DFT results

We ran r²SCAN on tetragonal zinc beryllium selenide ZnBeSe₂ (P4̄m2) and found that its volumetric mass density is 4.85 g/cm^3, its ΔE vs. competing phases is 27 meV per atom and its crystal binding energy relative to isolated atoms is 3.45 eV atom⁻¹.